interstitial O near the SiO2/4H-SiC interfaces on both polar faces, 4.9 Å into the 4H-SiC from interface 2, the C face, (000-1), of 4H-SiC against SiO2, bonded to 1 C + 2 Si at charge +2, bonded to 3 Si at charge -2; HSE06 (remark: one site in one model; this method missed its lab check); +1/0 CTL referenced to the 4H-SiC VBM 0.15 eV; +1/0 transition level below the CBM of 4H-SiC 2.99 eV; E(+1/0) − E_V, with E_V of amorphous SiO2 2.57 eV; separation between the amorphous SiO2 conduction-band edge and the +1/0 trap level, E_C − E_t 4.90 eV; 0/-2 CTL referenced to the 4H-SiC VBM 2.80 eV; 0/-2 transition level below the CBM of 4H-SiC 0.33 eV